DFT results

Within r²SCAN, CrMn₄Ga [C2/m] is found to have a states at the Fermi level of 0.49 per eV per atom. Nb4Cr5MnFe2 [Amm2] was studied in r²SCAN, where its site moments (Mn) equals -2.49 μB.